Computed values

According to r²SCAN, cubic Sr$_2$ZrFeO$_6$ [Fm$\bar{3}$m, cubic] (ε_[110] = +1.6%, uniaxial) has a near-Fermi-level density of states (DOS, window half-width ≈ 0.2 eV) of 0.337 states/eV per atom, a spin polarization near E$_F$ of -99.99 % and a maximum local spin moment of 1.786 μB. According to GGA-PBEsol, rhombohedral AuInO$_2$ [R$\bar{3}$m, rhombohedral] has a near-Fermi-level density of states (DOS, window half-width ≈ 0.2 eV) of 0.174 states/eV per atom, a mean magnitude of the group velocity on the Fermi surface of 1.903 10⁵ m/s, a Hill shear modulus of 34.13 GPa, an E$_{VRH}$ of 94.47 GPa, a stiffness matrix element C11 of 172.3 GPa and a stiffness matrix element C12 of 81.71 GPa. At the LDA level, monoclinic TiWAl$_6$ [C2/m, monoclinic] (at the lattice parameters of TiWGa$_6$) shows a near-Fermi-level density of states (DOS, window half-width ≈ 0.2 eV) of 0.254 states/eV per atom. According to r²SCAN, cubic MoCo$_2$Al [Fm$\bar{3}$m, cubic] (ε_[001] = +1.5%, uniaxial) has a near-Fermi-level density of states (DOS, window half-width ≈ 0.2 eV) of 0.554 states/eV per atom, a mean magnitude of the group velocity on the Fermi surface of 3.162 10⁵ m/s, a spin polarization near E$_F$ of 92.03 % and a maximum local spin moment of 1.320 μB.